Pd2Al3 (P-3m1), D513 structure, in tension along [2-1-10], other stresses relaxed; r2SCAN; lowest phonon frequency (over a small supercell's wavevectors without the translations, negative if imaginary, at 10% tensile strain): 1.87 THz; lowest phonon frequency (over a small supercell's wavevectors without the translations, negative if imaginary, at 12.5% tensile strain): 1.25 THz
cobalt (P6<sub>3</sub>/mmc), in shear on (0001) along [2-1-10], other stresses relaxed; PBEsol; lowest phonon frequency (over a small supercell's wavevectors without the translations, negative if imaginary, at 10.5% shear strain): 1.89 THz
zirconium nitride (Fm-3m), in tension along [111], other stresses relaxed; r2SCAN (remark: past the first instability in r2SCAN); lowest phonon frequency (over a small supercell's wavevectors without the translations, negative if imaginary, at 20% tensile strain): -2.28 THz; lowest phonon frequency (over a small supercell's wavevectors without the translations, negative if imaginary, at 22.5% tensile strain): -4.89 THz; lowest phonon frequency (over a small supercell's wavevectors without the translations, negative if imaginary, at 25% tensile strain): -6.64 THz; lowest phonon frequency (over a small supercell's wavevectors without the translations, negative if imaginary, at 37.5% tensile strain): -11.79 THz
platinum dialuminide (Fm-3m), fluorite-type structure, in shear on (111) along [11-2], other stresses relaxed; r2SCAN; lowest phonon frequency (over a small supercell's wavevectors without the translations, negative if imaginary, at 14% shear strain): 1.07 THz